First-principles data

HSE06 hybrid DFT run on Cl4 K2 Rb1 Tl1 (space group P2/m, No. 10) finished: formation energy = -1.83 eV per atom
HSE06 hybrid DFT run on Al1 Ga1 N2 (space group R3̄m, No. 166), pressurized to 1.5 GPa finished: calculated smallest direct gap = 4.340 eV
M11-L run on As1 Li2 O8 P1 Sr2 (space group Amm2, No. 38) finished: hole mass (harmonic mean over directions) = 3.171 m_e
PBEsol+SOC run on Ba1 Ra1 Se2 (space group P4/mmm, No. 123), (1,1) superlattice finished: volume = 36.8 Å³ per atom
r2SCAN meta-GGA run on As2 Ga4 P1 Sb1 (space group P4̄2m, No. 111) finished: mean electron effective mass = 0.06 electron masses
rev-vdW-DF2 run on Pt1 S6 Se2 (space group C2/m, No. 12) finished: volume = 20.9 Å³ per atom
HSE06 hybrid DFT run on Al1 In3 Mn2 (space group Fmmm, No. 69) finished: Poisson's ratio (Hill average) = 0.224, longitudinal speed of sound in a polycrystal = 3.847 km/s, transverse speed of sound in a polycrystal = 2.295 km/s, elastic Debye temperature = 267.4 K
r2SCAN meta-GGA run on Cs1 Na1 O6 Ta2 (space group Fm3̄m, No. 225) finished: volume = 13.2 Å³ per atom
r²SCAN+rVV10 run on Mg2C3 (space group C2/m), +1.5% biaxial strain in the (100) plane finished: calculated smallest direct gap = 2.408 eV
PET-OMAD-S (machine-learned potential) run on Ge2 Si2 Sn1 (space group Cm, No. 8) finished: shear modulus (Hill average) = 34.74 GPa, Young's modulus (Hill average) = 88.51 GPa, highest zone-centre vibration of the computed cell = 386.9 cm⁻¹, energy of mixing from SnSi4 and SnGe4 in the C2/m structure = 9.266 meV/atom, Poisson's ratio (Hill average) = 0.274, Vickers hardness (empirical estimate) = 5.246 GPa
HSE06 hybrid DFT run on Br2 Cs2 F4 Ge1 (space group I4/mmm, No. 139) finished: highest zone-centre vibration of the computed cell = 585.1 cm⁻¹
EAM (force field) run on Co4Pd3Pt (space group I4/mmm) finished: shear modulus (Hill average) = 65.42 GPa, Young's modulus (Hill average) = 178.0 GPa, highest zone-centre vibration of the computed cell = 267.7 cm⁻¹, Poisson's ratio (Hill average) = 0.360, longitudinal speed of sound in a polycrystal = 5.005 km/s, transverse speed of sound in a polycrystal = 2.339 km/s